{"formula": "orthorhombic Sr3ZrTi2O9", "sg": "No. 65", "case": "-0.75% equibiaxial strain in (001)", "xc": "r²SCAN", "effective mass of electrons [m_0]": 0.66}
{"formula": "YInAlN3", "sg": "P3m1", "case": "-3% biaxial strain in the (0001) plane", "xc": "PBEsol+SOC", "effective mass of electrons [m_0]": 0.42}
{"formula": "n = 2 Ruddlesden–Popper Sr3Ti2O7", "case": "+2% equibiaxial strain in (001)", "xc": "r²SCAN", "effective mass of electrons [m_0]": 0.68}
{"formula": "orthorhombic TiSiO4 (titanium orthosilicate)", "sg": "No. 65", "case": "+1% equibiaxial strain in (001)", "xc": "PBE", "effective mass of electrons [m_0]": 0.81}
{"formula": "trigonal Zn2HgS3", "sg": "No. 156", "xc": "PBE", "effective mass of electrons [m_0]": 0.11}
{"formula": "trigonal Li2AuCl3", "sg": "No. 164", "xc": "PBEsol", "effective mass of electrons [m_0]": 0.46}
{"formula": "tetragonal Cs3TaO8", "sg": "No. 121", "case": "+1.5% equibiaxial strain in (110)", "xc": "r²SCAN", "effective mass of electrons [m_0]": 1.16}
{"formula": "rhombohedral Sr2HgB2O6", "sg": "No. 166", "xc": "PBE", "effective mass of electrons [m_0]": 0.36}
{"formula": "Cd5S3Se2", "sg": "R3m", "xc": "PBE+D4", "effective mass of electrons [m_0]": 0.09}
{"formula": "Na2GaAlO4", "sg": "P2/m", "case": "at 7.5 GPa", "xc": "PBE", "effective mass of electrons [m_0]": 0.35}
{"formula": "rhombohedral MgCdTe2", "sg": "No. 160", "case": "-3% biaxial strain parallel to (0001), zero out-of-plane strain", "xc": "PBE", "effective mass of electrons [m_0]": 0.12}
{"formula": "B6N5P", "sg": "Cm", "case": "-2% biaxial strain in the (010) plane", "xc": "PBEsol", "effective mass of electrons [m_0]": 0.42}
{"formula": "WMo3O12", "sg": "Pm", "case": "+1.5% biaxial strain in the (001) plane", "xc": "rVV10", "effective mass of electrons [m_0]": 1.17}
{"formula": "YScAlN3", "sg": "Imm2", "case": "at 4 GPa", "xc": "PBE", "remark": "doubtful", "effective mass of electrons [m_0]": 0.29}
{"formula": "tetragonal Y2O2Te (yttrium oxytelluride)", "sg": "No. 139", "case": "+2% equibiaxial strain in (001)", "xc": "PBEsol", "effective mass of electrons [m_0]": 1.74}
{"formula": "CaHCl", "case": "sheet", "xc": "PBE", "effective mass of electrons [m_0]": 0.69}
{"formula": "Li2TaNbO6", "sg": "R3", "case": "+0.75% biaxial strain in the (0001) plane", "xc": "PBE", "remark": "doubtful", "effective mass of electrons [m_0]": 2.92}
{"formula": "rhombohedral NaLiTaNbO6", "sg": "No. 146", "xc": "PBEsol", "effective mass of electrons [m_0]": 1.03}
{"formula": "tetragonal Cs2LiBiBr6", "sg": "No. 123", "xc": "PBE", "effective mass of electrons [m_0]": 0.20}
{"formula": "trigonal MgIn2H8", "sg": "No. 164", "xc": "LDA", "effective mass of electrons [m_0]": 0.62}
{"formula": "orthorhombic Cu3BiP2Cl2", "sg": "No. 42", "xc": "PBE", "remark": "doubtful", "effective mass of electrons [m_0]": 0.81}
{"formula": "Ba4TiSnO8", "sg": "C2/m", "xc": "LDA", "remark": "doubtful", "effective mass of electrons [m_0]": 2.13}
{"formula": "orthorhombic Sr2HfTiO6", "sg": "No. 25", "case": "+4.5% [010]/[100] shear strain", "xc": "PBEsol", "effective mass of electrons [m_0]": 1.49}
{"formula": "cubic Sn3N4 (tin nitride)", "sg": "No. 220", "xc": "r²SCAN", "effective mass of electrons [m_0]": 0.10}
{"formula": "wurtzite magnesium oxide", "xc": "r2SCAN+D4", "effective mass of electrons [m_0]": 0.37}
{"formula": "orthorhombic K2AgSbS4", "sg": "No. 70", "xc": "r2SCAN+rVV10", "effective mass of electrons [m_0]": 0.39}
{"formula": "trigonal Sc2Ge2Se5", "sg": "No. 164", "xc": "LDA", "effective mass of electrons [m_0]": 0.23}
{"formula": "GaAl2BAs4", "sg": "Cm", "case": "+1.6% uniaxial strain along [100]", "xc": "r²SCAN", "effective mass of electrons [m_0]": 0.19}
{"formula": "monoclinic InGa3P4", "sg": "No. 8", "case": "+3.6% equibiaxial strain in (100)", "xc": "GLLB-SC", "effective mass of electrons [m_0]": 0.15}
{"formula": "monoclinic InGa3Al2N6", "sg": "No. 8", "case": "+2% biaxial strain parallel to (001), zero out-of-plane strain", "xc": "mBJ", "effective mass of electrons [m_0]": 0.25}
{"formula": "rhombohedral germanium selenide", "case": "+2% biaxial strain parallel to (0001), zero out-of-plane strain", "xc": "PBEsol", "effective mass of electrons [m_0]": 0.13}
{"formula": "Y2Sc4GaN7", "sg": "R3m", "case": "on the lattice of Y2Sc4InN7", "xc": "PBEsol", "remark": "doubtful: the gap is so narrow that the bands may be inverted", "effective mass of electrons [m_0]": 0.27}